Within DFT-PBE, tetragonal K₂SnCl₆ is found to have a calculated electronic band gap of 2.70 eV.